Simulation summary

* HfZrO4 (space group Pc), Ga on Hf's site next to Si on Hf's site, an ordered alloy: HSE (remark: some electrons of Ga_Hf–Si_Hf(-3) may be the host's own) metastable (−2/−3) CTL above the VBM 4.96 eV, metastable (−2/−3) CTL below the CBM 0.62 eV